trigonal ordered CdS₀.₇₅Te₀.₂₅ (space group P3m1) was studied in DFT-PBEsol, where its atomic volume equals 26.9 Å^3/atom.

Within HSE06+D3, Xe (space group P63/mmc) (at 3 GPa) is found to have an atomic volume of 45.4 Å^3/atom.